Computed values

Crystal  Theory  Remark  log10 of the high-pressure-limit rate constant in s⁻¹ at 200 °C  log10 of the high-pressure-limit rate constant in s⁻¹ at 300 °C  log10 of the high-pressure-limit rate constant in s⁻¹ at 400 °C
gas-phase reaction BCl2(NHiPr) → BCl2(NH2) + propene  transition-state theory on PBE0-D3(BJ)  not checked against measurements  -21.5  -15.3  -10.9
gas-phase reaction ZnMe(NHiPr) → ZnHMe + HN=CMe2  transition-state theory on ωB97M-V//PBE0-D3(BJ)  not checked against measurements  -5.4  -2.2  0.1
gas-phase reaction ZnMe(OtBu) → ZnMe(OH) + Me2C=CH2  transition-state theory on r²SCAN-D4//PBE0-D3(BJ)  not checked against measurements  -12.0  -7.5  -4.3
gas-phase reaction SiH3Me → SiH2 + CH4  transition-state theory on r²SCAN-D4//PBE0-D3(BJ)  not checked against measurements  -17.4  -11.9  -8.1